Computed values

MACE-MPA-0 (machine-learned potential) predicts that ZnHg2CdS3Se in Pm has a heat of formation of -0.42 eV atom⁻¹.